First-principles data

With LDA, we obtain for the (110) surface of chalcopyrite LiInSe2 [I-42d] (8.4 Å film) an electron affinity (EA) of 4.45 eV.

With PBE, we obtain for the (11-20) surface of GaAl3P2Sb2 [R3m] (6.2 Å film) an E_surf of 0.57 J/m^2.